First-principles data

Q: What does rVV10 give for Te substituting for I in LaFBrI (space group R3m) (1 in 7)?
A: The cell spin magnetic moment is 1 μ_B and the largest on-site spin moment is 0.577 μ_B.